Calculated properties

PBEsol on HSE06 geometries run on 4H-SiC, complex formed by carbon on the silicon site and silicon on the carbon site, 4H polytype, charge +1, spin 1/2, on the hexagonal site of C and the quasi-cubic site of Si, about Cs symmetry, nucleus: C with 4 Si at 1.87 to 1.91 Å, 3.11 Å from the atom with the most spin, mean of 2 alike finished: isotropic ¹³C hyperfine coupling a = 11.9 MHz, axial ¹³C hyperfine coupling b (A∥ = a + 2b) = 11.0 MHz, net spin on the atom (in its Voronoi cell) = 0.102 electrons